{"compound": "Lu3 N1 O3", "space_group": "Cmcm", "method": "r2SCAN+rVV10", "E_form [eV/atom]": -3.31}
{"compound": "Ba1 Ga1 Sn2", "space_group": "P4/nmm", "method": "r²SCAN", "E_form [eV/atom]": -0.41}
{"compound": "RaCu2S2", "space_group": "Fmmm", "method": "r²SCAN", "E_form [eV/atom]": -1.01}
{"compound": "Ba2NiTcO6", "space_group": "R-3m", "method": "r2SCAN+U", "E_form [eV/atom]": -2.29}
{"compound": "Gd1 Li1 S4 Si1", "space_group": "I222", "method": "r²SCAN", "E_form [eV/atom]": -1.48}
{"compound": "KCo4O5", "space_group": "C2/m", "method": "r2SCAN+U", "E_form [eV/atom]": -1.25}
{"compound": "ScCrB4", "space_group": "Pbam", "method": "r²SCAN", "E_form [eV/atom]": -0.74}
{"compound": "H2 Mn1", "space_group": "P-3m1", "method": "r2SCAN+rVV10", "E_form [eV/atom]": 0.01}
{"compound": "RbCuNi2S4", "space_group": "C2/m", "method": "r²SCAN", "E_form [eV/atom]": -0.62}
{"compound": "matlockite-type SrBrF", "method": "GGA-PBE", "E_form [eV/atom]": -3.07}
{"compound": "Cl1 Mg2 P1", "space_group": "I-42d", "method": "r2SCAN+rVV10", "E_form [eV/atom]": -1.14}
{"compound": "ordered Mg0.8Cd0.2S", "space_group": "P3m1", "method": "HSEsol", "E_form [eV/atom]": -1.39}